Calculated properties

Q: What does a mean-field microkinetic model on r2SCAN+rVV10//rev-vdW-DF2 (worse than guessing on published processes) give for thermal-mode ALD of TiN, step 1 TiCl₄, step 2 N₂H₄, on the TiN(100) growth surface with both N and Ti in the terminating layer (doses: 10 Pa for 2 s then 100 Pa for 10 s, with 5 s purges) (remark: this model missed its lab check; the model lacks some of a nitride's states, so a lack of growth may be false; no growth of TiN; that may be false, as this functional puts deposition too far uphill)?
A: The net N growth per cycle (400 °C) is 0.00 atoms/nm² and the net Ti growth per cycle (400 °C) is 0.00 atoms/nm².